| compound | symmetry | case | method | a_iso(¹⁷O) [MHz] | anisotropic ¹⁷O hyperfine coupling constant b (A∥ = a + 2b) [MHz] | ¹⁷O NQCC [MHz] | EFG asymmetry parameter η | spin density integrated over the atom's Voronoi cell [electrons] | p contribution to the site's PAW-sphere spin magnetisation [electrons] |
|---|---|---|---|---|---|---|---|---|---|
| monoclinic HfO2 | #14 | nearest-neighbor W_Hf–La_Hf pair, charge 0, spin 1/2, about C1 symmetry, nucleus: O with 1 W at 2.08 Å and 3 Hf at 2.18 to 2.29 Å, 2.08 Å from the atom with the most spin | HSE | 0.43 | -4.33 | -2.38 | 0.49 | 0.031 | 0.008 |